First-principles data

According to PET-OMat-S (machine-learned potential), CoNi12Ag3 in P4/mmm has an arithmetic mean of the Voigt and Reuss shear moduli of 72.10 GPa, a Hill-averaged Young's modulus of 190.1 GPa, an elastic tensor component C11 of 231.5 GPa, an elastic tensor component C12 of 146.3 GPa, an elastic tensor component C13 of 145.2 GPa and an elastic tensor component C33 of 230.6 GPa.
According to r2SCAN meta-GGA, AgInGa5 in P4/mmm (under biaxial strain of -2.4% in the (110) plane) has a lattice constant a of 4.122 angstrom, a c-axis lattice parameter of 8.108 angstrom, a crystallographic density D_x of 6.902 g/cm3, an average nearest-neighbor distance ⟨d_NN⟩ of 2.832 angstrom, a minimum distance from Ag to its nearest neighbors of 2.817 angstrom and a longest Ag bond length in the first coordination shell of 3.008 angstrom.
According to HSE06 hybrid DFT, beta-molybdenum disilicide in P6222 (uniaxial [0001] strain of -3%) has a theoretical band gap of 0.52 eV.
At the PBEsol+DMFT level, Fe7Ni in I4/mmm shows a largest long-lived d-shell local moment in the paramagnetic state of 1.838 Bohr magnetons and a maximum equal-time d-shell moment of 2.377 Bohr magnetons.
According to PET-MAD-S 1.6 (machine-learned potential), Ca2LaInSi in I4mm (-0.5% biaxial strain in the (001) plane) has a mean atomic volume of 28.6 Å³/atom.
At the DFT (PBEsol) level, Cd4S2SeTe in P3m1 (-1% uniaxial strain along [0001]) shows a lattice constant a of 4.286 angstrom, a c-axis lattice parameter of 13.84 angstrom, a crystallographic density D_x of 5.433 g/cm3, an average nearest-neighbor distance ⟨d_NN⟩ of 2.576 angstrom, a minimum distance from Cd to its nearest neighbors of 2.520 angstrom and a longest Cd bond length in the first coordination shell of 2.800 angstrom.
At the r2SCAN meta-GGA level, Cr3Co in Pm-3n shows a DOS within ~0.2 eV of E_F of 0.815 states/eV per atom, a near-E_F spin polarization of 7.55 % and a largest local magnetic moment (spin contribution) of 1.469 Bohr magnetons.
According to DFT (PBEsol), CrZn3 in I4/mmm ((001)-layered antiferromagnetic order) has a crystallographic density D_x of 7.575 g/cm3 and an average nearest-neighbor distance ⟨d_NN⟩ of 2.635 angstrom.
At the HSEsol level, AuO2F in C2221 shows a theoretical band gap of 1.76 eV.
At the DFT (PBEsol) level, CaTcF6 in R-3 (under biaxial strain of -3% in the (0001) plane) shows a lattice constant a of 5.705 angstrom.
According to PET-OMat-S (machine-learned potential), NbRu2Li in Fm-3m has a formation enthalpy of -0.07 eV/atom.
At the HSE06 hybrid DFT level, Ta2Se3 in P21/m (under biaxial strain of +3% in the (001) plane) shows a DOS within ~0.2 eV of E_F of 0.260 states/eV per atom, an E_strain of 11.54 meV atom⁻¹ and an avg. in-plane stress (+ = tension) of 3.192 GPa.
According to MACE-MPA-0 (machine-learned potential), BaMgSn2O6 in R3 has a mean atomic volume of 13.7 Å³/atom.
According to r2SCAN meta-GGA, Ni5Ag3In4 in P3m1 (uniaxial [11-20] strain of +1.5%) has a DOS within ~0.4 eV of E_F of 0.580 states/eV per atom and an applied uniaxial stress (σ > 0 for tension) of 0.335 GPa.
At the HSE06 hybrid DFT level, MgLaNi2Al2 in P-3m1 (using the MgLaNi2Ga2 cell parameters) shows a DOS within ~0.2 eV of E_F of 0.440 states/eV per atom.
At the PET-OMAD-S (machine-learned potential) level, BaZrN2 in R-3m shows a formation enthalpy of -1.27 eV/atom.
According to DFT (PBEsol), FePt2Ga in I4/mmm has a lattice constant a of 3.900 angstrom, a c-axis lattice parameter of 7.326 angstrom, a crystallographic density D_x of 15.37 g/cm3 and an average nearest-neighbor distance ⟨d_NN⟩ of 2.675 angstrom.
According to HSE06 hybrid DFT, Ga6PAs5 in C2 (+3% uniaxial strain along [100]) has a lattice constant a of 13.00 angstrom, a b lattice parameter of 5.583 angstrom, a c-axis lattice parameter of 8.001 angstrom, a crystallographic density D_x of 4.995 g/cm3, an average nearest-neighbor distance ⟨d_NN⟩ of 2.432 angstrom and a minimum distance from As to its nearest neighbors of 2.452 angstrom.
According to HSE06 hybrid DFT, L12 PtCu3 (under biaxial strain of -1% in the (110) plane) has a DOS within ~0.2 eV of E_F of 0.256 states/eV per atom, an E_strain of 2.304 meV atom⁻¹ and an avg. in-plane stress (+ = tension) of -2.834 GPa.
At the PET-OMat-S (machine-learned potential) level, LaNiSn in P63/mmc shows a lowest zone-center optical phonon frequency (negative if imaginary) of -31.01 cm⁻¹.
At the TPSS level, MnLi3Zn4 in P4/mmm (on the lattice of MnAg3Zn4) shows a net spin moment of 0.35 Bohr magnetons per atom.
At the r2SCAN meta-GGA level, Co2Ge in Pnma shows a DOS within ~0.4 eV of E_F of 0.750 states/eV per atom, a near-E_F spin polarization of -42.84 % and a largest local magnetic moment (spin contribution) of 1.130 Bohr magnetons.
According to vdW-DF3-opt1, Ti6In2N in P4/mmm has a DOS within ~0.2 eV of E_F of 1.237 states/eV per atom.
At the DFT (PBEsol) level, Fe4Ir in I4/m (+2.4% biaxial strain in the (100) plane, other dimensions held) shows a theoretical band gap of 0.00 eV.
At the DFT (PBEsol) level, ordered In0.5Sc0.5BN2 in I-42m (using the InGaB2N4 cell parameters) shows a theoretical band gap of 1.92 eV.
According to DFT (PBEsol), ZrOsCoGa in F-43m has a DOS within ~0.2 eV of E_F of 0.266 states/eV per atom, an avg. Fermi velocity v_F of 2.491 10⁵ m/s, an arithmetic mean of the Voigt and Reuss shear moduli of 85.51 GPa, a Hill-averaged Young's modulus of 226.1 GPa, an elastic tensor component C11 of 309.9 GPa and an elastic tensor component C12 of 162.1 GPa.
At the DFT (PBEsol) level, V4CrSe4 in I4/m shows a formation enthalpy of -0.62 eV/atom.
According to DFT (PBEsol), InAgSe2 in P-421m has a bulk modulus B of 55 GPa. Experiment gives InAgSe2 (chalcopyrite, I-42d) a bulk modulus of 42 GPa.
At the DFT (PBEsol) level, ordered Rb0.5K0.5CO in Cmcm (uniaxial [010] strain of -1.5%) shows a mean atomic volume of 17.0 Å³/atom.
According to HSE06 hybrid DFT, 1T-manganese ditelluride in P-3m1 (remark: doubtful: it includes the strain energy of another functional's geometry) has a formation enthalpy of -0.30 eV/atom. Experiment gives MnTe2 (Pa-3) a formation enthalpy of -125.6 kJ/mol.
According to HSE06 hybrid DFT, ordered Ba1.5Sr0.5MgSi2O7 in Cm (uniaxial [010] strain of +1%) has a theoretical band gap of 6.24 eV.
According to HSE06 hybrid DFT, Cs4CdSc2Cl12 in R-3m has a lattice constant a of 7.409 angstrom, a c-axis lattice parameter of 36.95 angstrom, a crystallographic density D_x of 3.288 g/cm3, an average nearest-neighbor distance ⟨d_NN⟩ of 2.747 angstrom, a minimum distance from Cs to its nearest neighbors of 3.561 angstrom and a longest Cs bond length in the first coordination shell of 3.974 angstrom.